Calculated properties

Q: What does r2SCAN+rVV10 give for cubic zinc-blende GaN with 12.5% of the cations substituted by Ca and 12.5% by Zr (stress-free, one quasi-random Ga36Ca6Zr6N48 cell)?
A: The volume per cation site is 25.01 Å³.

Task: estimate the ωB97M-V//r2SCAN+rVV10 result for the reaction Ru(acac)2(CO)2 → Ru(acac)2(CO)* + CO (Ru(acac)2(CO)2 = bis(acetylacetonato)dicarbonylruthenium) at a full inhibitor layer of acetic acid (bound by AcOH + OH* → C2H3O2* + H2O; 3.4 per nm²) on a-SiO<sub>2</sub> with an OH site density of 4.1 sites/nm² (1.45 nm² cell) (remark: not checked against measurements; one patch of a glass that a learned potential made; the slab has a lower form).
Answer: reaction energy (from the separated reactants to the adsorbed products) 0.33 eV

Task: estimate the DFT (LDA) result for wurtzite AlN with Gd on 16.7% of the cation sites ((0001) film at -2% biaxial strain, one quasi-random Al40Gd8N48 cell, single domain) (remark: the same calculation in r2SCAN+rVV10 missed its lab check).
Answer: piezoelectric constant d33,f of a clamped film (along its normal) 4.04 pm/V

Task: estimate the r2SCAN+rVV10 result for the reaction Si-H + H2 → Si-H + H2 of one molecule with one Si-H bond in hydrogenated amorphous silicon carbide (SiC:H) with 42% H (modelled as Si40C44H60) (at one 1.5 Å bond picked as typical, with the attacked Si bonded to 1 H and 3 C, and the leaving H to 1 Si) (remark: the glass is a bond-switching model).
Answer: computed gap of the cell at Γ (before the molecule comes) 2.92 eV, computed gap of the cell at Γ (with the molecule beside it, before it reacts) 2.91 eV, computed gap of the cell at Γ (at the transition state) 2.93 eV and computed gap of the cell at Γ (in the product) 2.92 eV

Task: estimate the RPBE//rev-vdW-DF2 result for the H-elimination step cyclo[CH<sub>2</sub>CH<sub>2</sub>CH<sub>2</sub>CHCH]* → cyclo[CH<sub>2</sub>CH<sub>2</sub>CHCHCH]* + H* on an Mo(111) slab (remark: not checked against measurements).
Answer: reaction energy (each species adsorbed separately) -0.05 eV

Task: estimate the r2SCAN + Boltzmann transport result for Ni<sub>2</sub>ScSi<sub>2</sub> in #139 (remark: this method missed its lab check).
Answer: phonon-limited resistivity at 673 K (along a) 48.8 μΩ cm, phonon-limited resistivity at 673 K (along c) 26.0 μΩ cm and phonon-limited resistivity at 673 K (averaged over directions) 37.8 μΩ cm

Task: estimate the r2SCAN-D4/SMD//B3LYP-D4 result for the aqueous oxidation of the Ge-Ge bond of GeH2(GeH3)-GeH3 (a cluster model of germanium) by H2O2 with H3O⁺ (3 further explicit waters, etchant at 1 mol/L, its parts already together, one-step oxidation) (remark: this method missed its lab check; ωB97M-V's barriers for Ge and SiGe are far above those from measured etch rates).
Answer: Gibbs energy barrier at 25 °C (largest rise from the reactants or any minimum reached first) 91.7 kJ/mol and log10 of the Eyring rate per bond in s⁻¹ (25 °C, 1 mol/L of preassociated etchant) -3.3

Task: estimate the optB88-vdW//rev-vdW-DF2 result for CH<sub>2</sub>CHC(O)CHCHCHC(a) → CH<sub>2</sub>CHC(O)CHCCHC(a) + H(a) on the Rh(111) facet (remark: not checked against measurements).
Answer: reaction energy (each species adsorbed separately) 0.16 eV

Task: estimate the ωB97M-V//ωB97X-D3(BJ) result for the gas-phase dissociative electron attachment e⁻ + HfCl3(OtBu) → HfCl3 + OtBu⁻ (remark: not checked against measurements).
Answer: thermochemical threshold energy at 0 K 3.75 eV

Q: What does rev-vdW-DF2 give for an ordered monolayer of the carboxylic acid C13H26O2 (R-COOH → RCOO* + ½ H2, R = dodecyl) on bare Au(111) (5.49 molecules per nm², 2 per cell) (remark: not checked against measurements; without the herringbone reconstruction)?
A: The reaction energy per molecule (from the uncoated surface and the gas, negative if favourable) is -0.73 eV, the reaction energy per area (from the uncoated surface and the gas, negative if favourable) is -4.0 eV/nm² and the work function of the uncoated surface is 5.47 eV.

Q: What does rev-vdW-DF2//r2SCAN+rVV10 give for the ligand transfer F* + SiCl2(CH3)2 → Cl* + SiFCl(CH3)2, which hands Cl to a top Al atom (originally bonded to 2 O and 2 F) on α-Al<sub>2</sub>O<sub>3</sub>(0001) slab with a fluorinated surface holding 10.2 F per nm² (1.37 nm² cell) (remark: r2SCAN+rVV10 missed its lab check on barriers; the starting site has a lower form)?
A: The activation barrier (from the adsorbed state) is 0.50 eV, the transition-state energy (relative to the separated reactants) is -0.05 eV, the reverse barrier (from the adsorbed products) is 0.46 eV and the overall barrier (largest rise from any state to a later one, desorption included) is 0.50 eV.

Task: estimate the r2SCAN+rVV10//rev-vdW-DF2 result for the reaction CH* → C* + H* on Ni/Si-terminated NiSi(010) (axes b < a < c) (remark: the same calculation in rev-vdW-DF2 missed its lab check).
Answer: activation barrier from the adsorbed reactant 1.01 eV

Task: estimate the hybrid DFT (HSE06) result for free-standing GaSe monolayer with Sn at the Ga site (remark: such sites, shapes and spins missed their lab check).
Answer: net spin moment (charge -1) 0.0 μB, distance from the Sn atom to its nearest neighbour, Ga (charge -1) 2.71 Å and Bader charge of the Sn atom (charge -1) 0.72 e

Q: What does DFT (r2SCAN) give for a Zn atom (bonded to 4 O; 3.27 Å from the defect) at an O vacancy holding two H (charge +2; as one H on metal and a hydroxyl; the missing O was bonded to 1 Ga and 3 Zn; nearest metals Ga at 1.9 Å, Zn at 1.9 Å, Zn at 2.1 Å, Zn at 2.8 Å and Zn at 3.3 Å) in amorphous Ga-Zn oxide (Ga:Zn = 1:2) (remark: not checked against measurements; a learned potential made the glass; without the cell's charged background, about 0.2 eV higher per unit of positive charge; with the core hole its sign may differ)?
A: The initial-state Zn 1s binding-energy shift (relative to its element's mean in the defect-free film) is -0.30 eV and the initial-state Zn 1s binding-energy shift (relative to the same atom without the defect) is -0.05 eV.

Q: What does ωB97M(2)//PBE0-D3(BJ) give for the gas-phase reaction AlMeCl2(NH2Me) → AlMeCl2 + MeNH2 (remark: this method missed its lab check)?
A: The bond dissociation enthalpy at 298 K is 149.2 kJ/mol.

Q: What does DFT (r2SCAN) give for migration of the Ru<sub>N</sub>–V<sub>N</sub> pair in AlN<sub>2</sub>Ti in #141 (an ordered alloy) (remark: this method missed its lab check; a lower path may be missing; diffusion in real samples may be far faster)?
A: The activation energy of diffusion with equilibrium vacancies (against N2) is 6.66 eV.